Q: What does r2SCAN meta-GGA give for the (101) surface of Zr₄CuAs (P4/mcc) (film thickness 8.3 Å)?
A: The work function is 3.5 eV.

Task: estimate the PBEsol+SOC result for a 2D sheet of MoVSeTe₃ (C2/m) (1-layer) (remark: doubtful).
Answer: work function 5.2 eV

Task: estimate the HSE06 hybrid DFT result for the (110) surface of PtPd₅Ag₄ (P4/mmm) (film thickness 5.9 Å).
Answer: work function 4.8 eV

Task: estimate the TASK result for a (110)-oriented film of Zr₃RuO (around 9 Å in thickness, indices relative to the ordered structure's axes, outermost Zr exchanged for Hf).
Answer: work function 3.0 eV

Task: estimate the r2SCAN meta-GGA result for the (001) surface of CuSn₂ (Pnma) (film thickness 5.9 Å).
Answer: work function 4.4 eV

Task: estimate the HSE06+D3(BJ) result for a 2D sheet of TaWS₂Se₂ (Cm) (2-layer stack) (remark: doubtful).
Answer: work function 5.9 eV

Task: estimate the r2SCAN+SOC result for the (100) surface of ScRu₂Ga₂ (P4/mbm) (film thickness 7.0 Å).
Answer: work function 4.5 eV

Q: What does r2SCAN meta-GGA give for the (10-10) surface of NbMnAs (P-62m) (11.1 Å film) (remark: not the ground state; doubtful)?
A: The work function is 4.1 eV.

Task: estimate the HISS result for the (11-20) surface of PtAg2Cu4 (R3m) (4.1 Å film).
Answer: work function 4.4 eV

Task: estimate the mBEEF result for the (111) surface of VMo (Fd-3m) (film thickness 10.5 Å).
Answer: work function 3.8 eV

Task: estimate the r2SCAN meta-GGA result for the (001) surface of TiVSi₄ (C2/m) (film thickness 7.1 Å).
Answer: work function 4.4 eV

Task: estimate the GGA-PBEsol result for a (101)-oriented film of WGe₂ (thickness ≈ 12 Å, Al substituted for the outermost Ge).
Answer: work function 4.4 eV